{"formula": "hexagonal WMo2Se2Te4", "sg": "P-6m2, no. 187", "case": "biaxially strained by -3% in the (0001) plane", "xc": "r2SCAN+rVV10", "V/N [A^3/atom]": 23.5}
{"formula": "Mg2BC2", "sg": "I4/mmm", "xc": "HSE12", "V/N [A^3/atom]": 11.5}